PBE0@PBE run on NaInSe2(11-20) (R-3m), d_slab = 9.9 Å finished: ionization potential = 5.94 eV
r2SCAN+rVV10 run on Al2Se3 (P3m1), sheet, 1 layer (remark: doubtful) finished: ionization potential = 6.86 eV
r2SCAN+D3(BJ) run on NaH2I (P2_1/m), 2D form, 2-layer stack finished: ionization potential = 6.16 eV
r2SCAN+rVV10 run on SnGeO3 (R-3), 2D form, 1 layer thick finished: ionization potential = 5.93 eV